DFT results

* thermal ALD of Mo on Mo(110) using MoO2Br2 and CO, doses: 10 Pa for 2 s then 100 Pa for 10 s, with 5 s purges: a mean-field microkinetic model on optB88-vdW//rev-vdW-DF2 (worse than guessing on published processes) (remark: this model missed its lab check; saturation is unsure, as dense layers rebuild the surface; no growth of Mo, with solid C favoured; that may be false, as this functional puts deposition too far uphill) net growth per cycle of molybdenum at a deposition temperature of 200 °C 0.00 atoms/nm²
* thermal ALD of MoSi2 on Si-terminated tetragonal MoSi2(112) using Mo(CO)6 and then SiH2I2, doses: 10 Pa for 2 s then 100 Pa for 10 s, with 5 s purges: a mean-field microkinetic model on rev-vdW-DF2 (worse than guessing on published processes) (remark: this model missed its lab check; the model has no sink for the precursor's carbon, so any that stays limits growth; saturation is unsure, as dense layers rebuild the surface; no growth of MoSi2; that may be false, as this functional puts deposition too far uphill) net growth per cycle of molybdenum at a deposition temperature of 100 °C 0.00 atoms/nm², net growth per cycle of silicon at a deposition temperature of 100 °C 0.00 atoms/nm², net growth per cycle of molybdenum at a deposition temperature of 300 °C 0.00 atoms/nm², net growth per cycle of silicon at a deposition temperature of 300 °C 0.0084 atoms/nm², net growth per cycle of molybdenum at a deposition temperature of 400 °C 0.0076 atoms/nm², net growth per cycle of silicon at a deposition temperature of 400 °C 0.015 atoms/nm²